DFT results

[PBE] PbTiO2S (space group P4mm, No. 99), neutral missing Pb atom (v_Pb), 30-atom cell: average outward relaxation of the first-neighbor shell around the defect = 0.159 angstrom, max. displacement of host atoms = 0.188 angstrom
[PET-OMat-S+D3(BJ) (machine-learned potential)] BiSbSeTe2 (space group C2/m, No. 12), 2D sheet, 2 layers: energy of cleavage = 0.40 J m⁻²